DFT (PBEsol) run on Ga2AlBAs4 in Pm, no. 6 finished: average As-site bond length (first coordination sphere) = 2.331 Å
DFT (PBEsol) run on In2GaBAs4 in Pm finished: average As-site bond length (first coordination sphere) = 2.410 Å
PBE+D3(BJ) run on AlB3As4 in C2/m, no. 12 finished: average As-site bond length (first coordination sphere) = 2.071 Å
DFT (PBEsol) run on LaAs3O8 in Cm, no. 8 finished: average As-site bond length (first coordination sphere) = 2.094 Å
DFT (PBEsol) run on Hf5As5O2 in C2/m finished: average As-site bond length (first coordination sphere) = 2.771 Å
r2SCAN+rVV10 run on GaB2As2P in Amm2, no. 38 (remark: doubtful: a label or description may not fit the structure that was computed) finished: average As-site bond length (first coordination sphere) = 1.962 Å
DFT (PBE) run on In3BAs4 in Pm, no. 6 finished: average As-site bond length (first coordination sphere) = 2.488 Å
r2SCAN+rVV10 run on AlBNAs in Cm, no. 8 finished: average As-site bond length (first coordination sphere) = 2.023 Å